Calculated properties

thermal ALD of Pt on Pt(111) from MeCpPtMe3, then H2O2, doses: 10 Pa for 2 s then 100 Pa for 10 s, with 5 s purges by a mean-field microkinetic model on r2SCAN+rVV10//rev-vdW-DF2 (worse than guessing on published processes) (remark: this model missed its lab check; the model has no sink for the precursor's carbon, so any that stays limits growth; saturation is unsure, as dense layers rebuild the surface; self-limited growth, with solid C favoured) -> net areal density of Pt atoms added per cycle at 200 °C 0.98 atoms/nm²